WBr5* on Si-terminated tetragonal WSi2(112) precovered with 14.5 Si*/nm² (in-plane cell area 1.24 nm²) was studied in rev-vdW-DF2 (remark: it may split as it lands; the search may have missed a lower arrangement of the layer), where its shortest interfacial W–Si bond, adsorbate W to surface Si equals 2.52 Å, its shortest interfacial Br–Si bond, adsorbate Br to surface Si equals 2.40 Å and its maximum W–Br bond distance in the adsorbate equals 2.75 Å.